First-principles data

Ti2CN in P3m1, neutral Ti vacancy (site 5 of 6), 48-atom cell by PBEsol -> density of states within about 0.4 eV of the Fermi level 0.245 states/eV per atom
L12 NbRu3, Gd_Nb, 1 out of 8 by BEEF-vdW -> density of states within about 0.4 eV of the Fermi level 1.154 states/eV per atom, spin polarisation near the Fermi level 0.84 %, net spin moment of the cell 6.91 μB, largest spin moment on one atom 6.754 μB
Pt2CuGa in I4/mmm, neutral V_Ga, 32-atom host supercell by HSEsol -> density of states within about 0.4 eV of the Fermi level 0.228 states/eV per atom
YSc4Pd5 in P4/mmm by r²SCAN -> density of states within about 0.4 eV of the Fermi level 0.614 states/eV per atom
Mg3Pd12Al in P4/mmm, neutral V_Mg (site 1 of 2), 32-atom host supercell by r²SCAN -> density of states within about 0.4 eV of the Fermi level 0.818 states/eV per atom
ZnCu3S4 in P-43m by LDA -> density of states within about 0.4 eV of the Fermi level 0.641 states/eV per atom, highest zone-centre vibration of the computed cell 339.7 cm⁻¹
Zr4AsSe2S3 in C2/m by HSE06 -> density of states within about 0.4 eV of the Fermi level 0.339 states/eV per atom
antiperovskite Ni3ZnC by r2SCAN+SOC -> density of states within about 0.4 eV of the Fermi level 0.681 states/eV per atom
Zn2VO4 in Imma, Li_Zn (4-fold site), 1 out of 8 by PBEsol (remark: doubtful: the moment doesn't fit the electron count, so bands are partly filled on this k-mesh) -> density of states within about 0.4 eV of the Fermi level 0.322 states/eV per atom, spin polarisation near the Fermi level 41.33 %, net spin moment of the cell 2.36 μB, largest spin moment on one atom 0.619 μB
ScTaFe4 in F-43m, Hf_Ta, 1 out of 4 by MS-B86bl -> density of states within about 0.4 eV of the Fermi level 0.648 states/eV per atom, spin polarisation near the Fermi level 0.08 %, largest spin moment on one atom 2.093 μB
Mg2IrSi2 in P4/mbm, neutral Mg vacancy, 40-atom cell by HSE06 -> density of states within about 0.4 eV of the Fermi level 0.179 states/eV per atom
HfTiGe4 in C2/m, Ta_Ti, 1 out of 6 by rev-vdW-DF2 -> density of states within about 0.4 eV of the Fermi level 0.545 states/eV per atom
Y3PbC in Pm-3m, Sb_Pb, 1 out of 8 by r²SCAN -> density of states within about 0.4 eV of the Fermi level 0.440 states/eV per atom
Be12Nb in I4/mmm by MS-PBEl -> density of states within about 0.4 eV of the Fermi level 0.193 states/eV per atom
TiIrGe in P-6m2 by LDA -> density of states within about 0.4 eV of the Fermi level 0.638 states/eV per atom
Zr3O in R-3c, Cl_O, 1 out of 8 by PBEsol -> density of states within about 0.4 eV of the Fermi level 0.651 states/eV per atom